{"compound": "hexagonal Bi2 Ru1 Zr6", "space_group": "P-62m", "method": "Eliashberg theory (on r2SCAN's linear response, with PBEsol's spin-orbit correction)", "intrinsic coherence length ξ0 [nm]": 21.6, "r2SCAN λ⟨ω²⟩ with spin-orbit correction where applied [meV²]": 159, "logarithmic moment ω_log of the Eliashberg spectral function at the r2SCAN level, after any spin-orbit correction [meV]": 8.2}
{"compound": "orthorhombic Hf1 N3 Ti2", "space_group": "Immm", "method": "Eliashberg theory (on r2SCAN's linear response, with PBEsol's spin-orbit correction)", "intrinsic coherence length ξ0 [nm]": 46, "r2SCAN λ⟨ω²⟩ with spin-orbit correction where applied [meV²]": 1054, "logarithmic moment ω_log of the Eliashberg spectral function at the r2SCAN level, after any spin-orbit correction [meV]": 26.6}